Calculated properties

At the Stillinger-Weber (force field) level, Hg<sub>2</sub>Zn<sub>3</sub>Se<sub>5</sub> in Imm2 shows a lowest ω<sub>opt</sub>(Γ) (< 0 if imaginary) of 43.27 1/cm.

According to PET-MAD-S 1.6 (machine-learned potential), Ta3Ge2 in P4/mbm has a lowest ω<sub>opt</sub>(Γ) (< 0 if imaginary) of 63.64 1/cm.